Calculated properties

| Crystal | Symmetry | System | Method | N↑ − N↓ summed over all Al atoms [electrons] | N↑ − N↓ summed over all H atoms [electrons] | N↑ − N↓ summed over all Hf atoms [electrons] | N↑ − N↓ summed over all O atoms [electrons] |
|---|---|---|---|---|---|---|---|
| θ-Al2O3 | C2/m | Hf on Al's site next to interstitial H, charge -1, spin 1/2, on the Al site with 6 O at a mean 1.93 Å, about Cs symmetry | PBEsol on HSE06 geometries | 0.27 | 0.10 | 0.30 | 0.33 |